Compound, Case, Method, Remark, Result
gaseous CuClBr, name: bromochlorocopper, ωB97M-V//ωB97X-D3(BJ), the double hybrid and the other functionals disagree, EA_ad 4.20 eV
gaseous Zr(OMe)4(NCMe), name: (acetonitrile)tetramethoxozirconium, B2GP-PLYP-D3(BJ)//ωB97X-D3(BJ), not checked against measurements; the ion may have a lower form, "electron affinity (adiabatic, anion rearranged) 0.13 eV"